rev-vdW-DF2 predicts that Hf(cyclo[CCHCHCHCH])CpCl2 adsorbed on Hf/N-terminated HfN(100) has a longest intra-adsorbate Hf-Cl bond length of 2.77 angstrom.